First-principles data

Crystal; Case; Theory; Result
α-quartz SiO2(10-10) (7.6 vicinal silanols nm⁻²); reaction O-H* + InMe3 → O-InMe2* + CH4 (first ligand exchange), 1.31 nm² simulation cell; r²SCAN+rVV10; bond distance of the new In-O bond in the product state 2.14 angstrom
hydroxylated β-Ga2O3(010), with 5.8 terminal OH and 5.8 bridging OH per nm²; "reaction O-InEt2* + H2O → O-InEt(OH)* + C2H6 (co-reactant's ligand exchange; following O-H* + InEt3 → O-InEt2* + C2H6; the grafted In is bonded to one O and two OH of the surface), 1.37 nm² cell"; r²SCAN+rVV10; "bond distance of the new In-O bond in the product state 2.49 angstrom; bond distance of the new H-O bond in the product state 0.96 angstrom"